* N-doped 180° (010) domain wall (N on the O site) in the polar orthorhombic Pca2_1 phase of ZrO2, opposite tetragonal distortion in the two domains, polar layers in registry, Pbca at the wall, q = -1, defect at (0.25, 0.75, 0.25) in the paraelectric parent cell, 3-fold O site, areal defect density 1/(54 Å²): HSE06 on r²SCAN+rVV10 geometries (remark: not checked against measurements; uncorrected for its images' field, which can attract the wall) E_bind (defect–wall, positive when attractive) 0.064 eV, absolute domain-to-domain energy difference of the defect 0.001 eV
* gas-phase dissociative ionization e⁻ + CoCl2(NMe3) → CoCl(NMe3) + Cl⁺ + 2 e⁻: B2GP-PLYP-D3(BJ)//ωB97X-D3(BJ) (remark: not checked against measurements; spin-contaminated) 0 K thermochemical threshold energy 16.42 eV